r²SCAN gives Mg8IrAu2 [C2/m] (remark: metallic, and in good metals electrons carry most of the heat) a ratio of bulk modulus to shear modulus of 2.17, a longitudinal elastic wave velocity (vl) of 4.10 km/s, a speed of sound (transverse waves) of 2.19 km/s, a Debye velocity of 2.45 km/s, a ΘD of 274 K and a minimum lattice thermal conductivity of 0.67 W/m·K.
r²SCAN predicts that Cu7PtPd4 [P-3m1, trigonal] (remark: metallic, and in good metals electrons carry most of the heat) has a ratio of bulk modulus to shear modulus of 2.73, a longitudinal elastic wave velocity (vl) of 4.87 km/s, a speed of sound (transverse waves) of 2.42 km/s, a Debye velocity of 2.71 km/s, a ΘD of 342 K and a minimum lattice thermal conductivity of 0.97 W/m·K.
r²SCAN gives Al2Ag2SeS3 [C2, monoclinic] a ratio of bulk modulus to shear modulus of 3.43, a longitudinal elastic wave velocity (vl) of 4.69 km/s, a speed of sound (transverse waves) of 2.15 km/s, a Debye velocity of 2.42 km/s, a ΘD of 258 K and a minimum lattice thermal conductivity of 0.64 W/m·K.
r²SCAN predicts that Ca6N3HBr2 [P-3m1, trigonal] has a ratio of bulk modulus to shear modulus of 1.45, a longitudinal elastic wave velocity (vl) of 5.88 km/s, a speed of sound (transverse waves) of 3.52 km/s, a Debye velocity of 3.90 km/s, a ΘD of 436 K and a minimum lattice thermal conductivity of 1.0 W/m·K.
r²SCAN+rVV10 gives Ag2(NH3)4SO4 [P-421c] a ratio of bulk modulus to shear modulus of 2.88, a longitudinal elastic wave velocity (vl) of 4.00 km/s, a speed of sound (transverse waves) of 1.95 km/s, a Debye velocity of 2.19 km/s, a ΘD of 307 K and a minimum lattice thermal conductivity of 0.98 W/m·K.
r²SCAN predicts that Al4Ni4Ca3 [I-43m, cubic] (remark: metallic, and in good metals electrons carry most of the heat) has a ratio of bulk modulus to shear modulus of 2.02, a longitudinal elastic wave velocity (vl) of 5.93 km/s, a speed of sound (transverse waves) of 3.24 km/s, a Debye velocity of 3.61 km/s, a ΘD of 409 K and a minimum lattice thermal conductivity of 1.0 W/m·K.
r²SCAN+rVV10 predicts that Sb2AsP [R3m] (remark: metallic, and in good metals electrons carry most of the heat) has a ratio of bulk modulus to shear modulus of 1.44, a longitudinal elastic wave velocity (vl) of 3.84 km/s, a speed of sound (transverse waves) of 2.31 km/s, a Debye velocity of 2.55 km/s, a ΘD of 260 K and a minimum lattice thermal conductivity of 0.55 W/m·K.
r²SCAN gives Al8Cu4Dy [I4/mmm, tetragonal] (remark: metallic, and in good metals electrons carry most of the heat) a ratio of bulk modulus to shear modulus of 1.56, a longitudinal elastic wave velocity (vl) of 6.26 km/s, a speed of sound (transverse waves) of 3.68 km/s, a Debye velocity of 4.08 km/s, a ΘD of 493 K and a minimum lattice thermal conductivity of 1.3 W/m·K.
r²SCAN+rVV10 gives YAsS4 [P-1, triclinic] a ratio of bulk modulus to shear modulus of 1.68, a longitudinal elastic wave velocity (vl) of 3.43 km/s, a speed of sound (transverse waves) of 1.97 km/s, a Debye velocity of 2.19 km/s, a ΘD of 225 K and a minimum lattice thermal conductivity of 0.49 W/m·K.
r²SCAN gives Ga2AuNi3 [P4/mmm, tetragonal] (remark: metallic, and in good metals electrons carry most of the heat) a ratio of bulk modulus to shear modulus of 3.85, a longitudinal elastic wave velocity (vl) of 4.62 km/s, a speed of sound (transverse waves) of 2.03 km/s, a Debye velocity of 2.29 km/s, a ΘD of 293 K and a minimum lattice thermal conductivity of 0.89 W/m·K.
r²SCAN gives tetragonal Heusler SnFeRh2 (remark: metallic, and in good metals electrons carry most of the heat) a ratio of bulk modulus to shear modulus of 2.38, a longitudinal elastic wave velocity (vl) of 5.44 km/s, a speed of sound (transverse waves) of 2.82 km/s, a Debye velocity of 3.16 km/s, a ΘD of 382 K and a minimum lattice thermal conductivity of 1.0 W/m·K.
r²SCAN+U gives CrVO4 [P21] a ratio of bulk modulus to shear modulus of 1.93, a longitudinal elastic wave velocity (vl) of 8.04 km/s, a speed of sound (transverse waves) of 4.45 km/s, a Debye velocity of 4.96 km/s, a ΘD of 687 K and a minimum lattice thermal conductivity of 2.0 W/m·K.
r²SCAN predicts that CuK2P2O7 [P-421m, tetragonal] has a ratio of bulk modulus to shear modulus of 1.75, a longitudinal elastic wave velocity (vl) of 5.64 km/s, a speed of sound (transverse waves) of 3.21 km/s, a Debye velocity of 3.57 km/s, a ΘD of 432 K and a minimum lattice thermal conductivity of 1.1 W/m·K.
r²SCAN+rVV10 gives AgSbTeSe [P4/mmm, tetragonal] (remark: metallic, and in good metals electrons carry most of the heat) a ratio of bulk modulus to shear modulus of 2.85, a longitudinal elastic wave velocity (vl) of 3.71 km/s, a speed of sound (transverse waves) of 1.82 km/s, a Debye velocity of 2.04 km/s, a ΘD of 206 K and a minimum lattice thermal conductivity of 0.47 W/m·K.
r²SCAN gives InCaSrN [Cmcm, orthorhombic] (remark: metallic, and in good metals electrons carry most of the heat) a ratio of bulk modulus to shear modulus of 1.49, a longitudinal elastic wave velocity (vl) of 4.31 km/s, a speed of sound (transverse waves) of 2.56 km/s, a Debye velocity of 2.84 km/s, a ΘD of 291 K and a minimum lattice thermal conductivity of 0.62 W/m·K.
r²SCAN predicts that Hf2Pd3Pt3 [Pmmm] (remark: metallic, and in good metals electrons carry most of the heat) has a ratio of bulk modulus to shear modulus of 2.11, a longitudinal elastic wave velocity (vl) of 4.71 km/s, a speed of sound (transverse waves) of 2.54 km/s, a Debye velocity of 2.83 km/s, a ΘD of 335 K and a minimum lattice thermal conductivity of 0.86 W/m·K.
r²SCAN+U gives NiCo2SiO4 [Cm] a ratio of bulk modulus to shear modulus of 3.82, a longitudinal elastic wave velocity (vl) of 5.91 km/s, a speed of sound (transverse waves) of 2.60 km/s, a Debye velocity of 2.94 km/s, a ΘD of 390 K and a minimum lattice thermal conductivity of 1.2 W/m·K.
r²SCAN gives GaNbTaC [P63mc, hexagonal] (remark: metallic, and in good metals electrons carry most of the heat) a ratio of bulk modulus to shear modulus of 1.69, a longitudinal elastic wave velocity (vl) of 5.88 km/s, a speed of sound (transverse waves) of 3.38 km/s, a Debye velocity of 3.76 km/s, a ΘD of 461 K and a minimum lattice thermal conductivity of 1.2 W/m·K.
r²SCAN+rVV10 predicts that Sr4La2Sb3O2 [I4/mmm] (remark: metallic, and in good metals electrons carry most of the heat) has a ratio of bulk modulus to shear modulus of 1.74, a longitudinal elastic wave velocity (vl) of 4.15 km/s, a speed of sound (transverse waves) of 2.36 km/s, a Debye velocity of 2.63 km/s, a ΘD of 255 K and a minimum lattice thermal conductivity of 0.52 W/m·K.
r²SCAN predicts that Ta11W [Cmmm] (remark: metallic, and in good metals electrons carry most of the heat) has a ratio of bulk modulus to shear modulus of 3.07, a longitudinal elastic wave velocity (vl) of 4.22 km/s, a speed of sound (transverse waves) of 2.01 km/s, a Debye velocity of 2.26 km/s, a ΘD of 258 K and a minimum lattice thermal conductivity of 0.67 W/m·K.
r²SCAN gives AlIr2ZrLa [I-4m2, tetragonal] (remark: metallic, and in good metals electrons carry most of the heat) a ratio of bulk modulus to shear modulus of 12.0, a longitudinal elastic wave velocity (vl) of 3.83 km/s, a speed of sound (transverse waves) of 1.05 km/s, a Debye velocity of 1.20 km/s, a ΘD of 130 K and a minimum lattice thermal conductivity of 0.44 W/m·K.
r²SCAN gives elemental manganese [Cmcm, orthorhombic] (remark: metallic, and in good metals electrons carry most of the heat) a ratio of bulk modulus to shear modulus of 1.73, a longitudinal elastic wave velocity (vl) of 4.54 km/s, a speed of sound (transverse waves) of 2.60 km/s, a Debye velocity of 2.88 km/s, a ΘD of 349 K and a minimum lattice thermal conductivity of 0.89 W/m·K. Experimentally, Mn (A12, I-43m) has a longitudinal speed of sound of 5560 m/s and a transverse speed of sound of 3280 m/s. Experimentally, Mn (cubic) has a Debye temperature of 410 K (293 K, calorimetric).
r²SCAN gives NiVB [Cmcm, orthorhombic] (remark: metallic, and in good metals electrons carry most of the heat) a ratio of bulk modulus to shear modulus of 1.60, a longitudinal elastic wave velocity (vl) of 8.25 km/s, a speed of sound (transverse waves) of 4.82 km/s, a Debye velocity of 5.34 km/s, a ΘD of 752 K and a minimum lattice thermal conductivity of 2.2 W/m·K.
r²SCAN gives TaNbWMn [P4mm] (remark: metallic, and in good metals electrons carry most of the heat) a ratio of bulk modulus to shear modulus of 2.78, a longitudinal elastic wave velocity (vl) of 5.14 km/s, a speed of sound (transverse waves) of 2.53 km/s, a Debye velocity of 2.84 km/s, a ΘD of 339 K and a minimum lattice thermal conductivity of 0.91 W/m·K.